PET-OMat-S (machine-learned potential) predicts that SnGe₅Se₃Te₂S in Cm has an E_f of -0.20 eV per atom. HSE06 gives Bi₃CuO₆ in P2/m an E_f of -0.88 eV per atom.